{"compound": "Si3CGe2", "space_group": "P3m1", "system": "neutral native Si interstitial, 24-atom cell", "method": "PBEsol", "mean density of states in a window of roughly ±0.4 eV centred on E_F [states/eV per atom]": 0.208}
{"compound": "NbWS2Se2", "space_group": "P3m1", "system": "neutral interstitial Li, 24-atom cell", "method": "LDA", "remark": "doubtful", "mean density of states in a window of roughly ±0.4 eV centred on E_F [states/eV per atom]": 0.303}
{"compound": "lautite (CuAsS)", "method": "PBE", "mean density of states in a window of roughly ±0.4 eV centred on E_F [states/eV per atom]": 0.079}
{"compound": "Pt3Ni5Si8", "space_group": "Pm", "system": "Mn substituting for Ni (site 5 of 5), 1 in 10", "method": "PBE", "mean density of states in a window of roughly ±0.4 eV centred on E_F [states/eV per atom]": 0.312}
{"compound": "PtSeTe", "space_group": "P3m1", "system": "neutral Te on the Pt site, 27-atom cell", "method": "PBEsol", "mean density of states in a window of roughly ±0.4 eV centred on E_F [states/eV per atom]": 0.361}
{"compound": "BeGePAs", "space_group": "R3m", "system": "S substituting for As, 25% S", "method": "PBE", "mean density of states in a window of roughly ±0.4 eV centred on E_F [states/eV per atom]": 0.140}
{"compound": "Bi3SbTa4Se16", "system": "two-dimensional structure", "method": "WC", "mean density of states in a window of roughly ±0.4 eV centred on E_F [states/eV per atom]": 0.297}
{"compound": "TiCr3Fe4S8 (titanium chromium iron sulfide)", "space_group": "P-3m1", "method": "LDA", "remark": "not the ground state", "mean density of states in a window of roughly ±0.4 eV centred on E_F [states/eV per atom]": 1.025, "highest spin moment of any atom [Bohr magnetons]": 2.758}
{"compound": "HfNb2VC4 (hafnium niobium vanadium carbide)", "space_group": "R3m", "method": "PBE", "mean density of states in a window of roughly ±0.4 eV centred on E_F [states/eV per atom]": 0.398}
{"compound": "HfTi2CN2", "space_group": "I4/mmm", "system": "neutral Ti on the Hf site, 30-atom cell", "method": "PBEsol", "mean density of states in a window of roughly ±0.4 eV centred on E_F [states/eV per atom]": 0.340}
{"compound": "Pd5InAs", "space_group": "P4/mmm", "system": "neutral In vacancy, 28-atom cell", "method": "PBE", "mean density of states in a window of roughly ±0.4 eV centred on E_F [states/eV per atom]": 0.328}
{"compound": "cubic Laves phase W2Hf", "system": "Zr substituting for Hf, 1 in 8", "method": "PBEsol", "mean density of states in a window of roughly ±0.4 eV centred on E_F [states/eV per atom]": 0.452}
{"compound": "Zr2CN", "space_group": "P-3m1", "method": "LDA", "mean density of states in a window of roughly ±0.4 eV centred on E_F [states/eV per atom]": 0.228}
{"compound": "C15 HfNi2", "space_group": "Fd-3m", "system": "Pt substituting for Ni, 1 in 16", "method": "PBE", "mean density of states in a window of roughly ±0.4 eV centred on E_F [states/eV per atom]": 0.760}
{"compound": "TiHfCO", "space_group": "R3m", "system": "neutral Hf monovacancy, 28-atom cell", "method": "PBEsol", "mean density of states in a window of roughly ±0.4 eV centred on E_F [states/eV per atom]": 0.321}
{"compound": "Ti5Ge3 (titanium germanide)", "space_group": "P63/mcm", "system": "neutral Ti monovacancy (8-fold site), 32-atom cell", "method": "PBEsol", "mean density of states in a window of roughly ±0.4 eV centred on E_F [states/eV per atom]": 0.775}